Simulation summary

hexagonal ScBN₂ (No. 187) / r2SCAN / DOS within ~0.2 eV of EF: 0.365 states/eV per atom / average vF: 1.856 10⁵ m/s
orthorhombic CdZn₃ (No. 25), +1.6% uniaxial strain along [010] / RPBE / DOS within ~0.2 eV of EF: 0.282 states/eV per atom / average vF: 10.66 10⁵ m/s
Pt3CuAl4 (R3) / LDA / DOS within ~0.2 eV of EF: 0.237 states/eV per atom
orthorhombic InBAsP (No. 25) / SCAN (remark: doubtful) / DOS within ~0.2 eV of EF: 0.040 states/eV per atom
GeSb2Te4 (R-3m), +2% uniaxial strain along [1-100], other dimensions held / r2SCAN+rVV10 (remark: doubtful) / DOS within ~0.2 eV of EF: 0.320 states/eV per atom
hexagonal LiVNBr (No. 187), at 2 GPa / LDA / DOS within ~0.2 eV of EF: 0.529 states/eV per atom / spin polarization P close to the Fermi level: -16.38 % / highest spin magnetic moment among all atomic sites: 0.715 μ_B
orthorhombic MoAl (No. 65) / revTPSS / DOS within ~0.2 eV of EF: 0.549 states/eV per atom / average vF: 6.203 10⁵ m/s
trigonal NiCo₅Pd₂ (No. 156) / PBE / DOS within ~0.2 eV of EF: 1.019 states/eV per atom / spin polarization P close to the Fermi level: -63.04 % / highest spin magnetic moment among all atomic sites: 1.881 μ_B